Calculated properties

harmonic transition-state theory on rev-vdW-DF2 predicts that the reaction of surface-bound C<sub>6</sub>H<sub>6</sub> with one oxygen adatom to yield an adsorbed CCHCHCHCHCH ring and adsorbed OH on the (100) face of rhodium (remark: this method missed its lab check on barriers) has a 200 °C forward rate constant per site at unit coverages, log10(k/s⁻¹) of -0.5, a 300 °C forward rate constant per site at unit coverages, log10(k/s⁻¹) of 1.7, a 400 °C forward rate constant per site at unit coverages, log10(k/s⁻¹) of 3.2 and a log10 of the reverse rate coefficient in s⁻¹ per surface site at 300 °C, for unit coverages of the reacting species of 9.6.